Calculated properties

tetragonal cesium copper zirconium nitride (CsCuZrN2) (#115) (same cell size and shape as CsCuTiN2) was studied in DFT-PBEsol, where its average nearest-neighbour interatomic distance equals 2.249 Å and its mean bond length between the Zr site and its 4 nearest neighbours equals 2.080 Å.

Within DFT-PBEsol, orthorhombic magnesium cadmium fluoride (MgCdF4) (#65) (+3% biaxial strain in (010), no Poisson relaxation) is found to have an average nearest-neighbour interatomic distance of 2.091 Å, a shortest bond length from Mg to its first coordination sphere of 2.049 Å and a maximum first-shell bond length around magnesium of 2.086 Å.

Within DFT (LDA), trigonal titanium molybdenum nitride (TiMoN2) (#164) (same cell size and shape as HfMoN2) is found to have an average nearest-neighbour interatomic distance of 2.195 Å and a mean bond length between the Ti site and its 6 nearest neighbours of 2.187 Å.

Within DFT-PBE, monoclinic barium tin fluoride (BaSnF4) (#4) (same cell size and shape as PbSnF4) (remark: doubtful) is found to have an average nearest-neighbour interatomic distance of 2.296 Å.